Crystal	Space group	Theory	Remark	Result
C10H10O7	P-1	r2SCAN+rVV10	-	average volume per atom 9 A^3/atom
RuAs3	P-1, no. 2	r2SCAN	-	effective mass of holes at an angle of 15° to [1−10] 0.74 m₀; hole effective mass m_h* at 18° from the b* axis 1.9 m₀; hole effective mass at 12° from the c axis 5.4 m₀
CaPdAs	Pnma, no. 62	r2SCAN	-	formation energy per atom -1.0 eV per atom
C12H6N4	P-1, no. 2	r2SCAN+rVV10	-	elastic stiffness C11 17.9 GPa; elastic stiffness C12 5.8 GPa; elastic stiffness C13 12.3 GPa; elastic stiffness C22 17.6 GPa; elastic stiffness C23 17.8 GPa; elastic stiffness C33 97.2 GPa
Y3Zr4	P63/m, no. 176	r2SCAN	-	small-sphere absorption in water over the 400–700 nm range 14 μm²/μm³; small-sphere absorption in water over the 700–1350 nm range 4.7 μm²/μm³
Sr2Pb2CuFeO6	Pmc21	HSE06	-	calculated lowest direct bandgap 2.78 eV; calculated E_gap with SO coupling 2.09 eV
TmPdGa	Pnma, no. 62	r2SCAN	-	hyperbolic spectral bandwidth Δ(ħω) 0.00 eV; mean imaginary dielectric constant ε₂ due to interband transitions at wavelengths of 800 to 2500 nm 40
TiMo2	Fmmm	r2SCAN	-	real part of the dielectric function at 633 nm -4.1; imaginary relative permittivity (2nk) at 633 nm 28
CaPtGe2	Immm, no. 71	r2SCAN	-	N(E_F) 0.29 per eV per atom
Sc2Ni3Al	P63/mmc, no. 194	r2SCAN	metallic, and in good metals electrons carry most of the heat	K/G 2.12; longitudinal wave velocity 6.27 km/s; transverse sound velocity 3.37 km/s; average sound speed v_avg 3.77 km/s; T_D 462 K; κ_min 1.2 W/(m·K)
Ni5Ga2Al	Cmmm	r2SCAN	-	absolute value of the nuclear quadrupole coupling constant of aluminum 7.27 MHz; maximum aluminum nuclear quadrupole resonance (NQR) frequency 2.07 MHz
Mg2SnTa2O8	C2/c, no. 15	r2SCAN	-	average volume per atom 13 A^3/atom